DFT results

InGaZnO4 in a low-density amorphous state at 5.24 g/cm³, Ga atom (bonded to 4 O at 1.83 to 1.89 Å) (the lower in coupling of 2 such), quenched structure 4, no defects by HSE06 on r2SCAN geometries (remark: such values missed their lab check; a learned potential made the glass) => gallium-71 quadrupolar coupling C_Q -8.7 MHz
Ga2O3 with an amorphous structure, Ga atom (bonded to 5 O; 2.84 Å from the defect) at interstitial H (charge +1; as a hydroxyl; nearest metals Ga at 2.3 Å, Ga at 2.3 Å, Ga at 2.8 Å, Ga at 2.8 Å and Ga at 3.2 Å) by DFT (r2SCAN) (remark: such values missed their lab check; a learned potential made the glass) => gallium-71 quadrupolar coupling C_Q -11.8 MHz, EFG asymmetry parameter η 0.66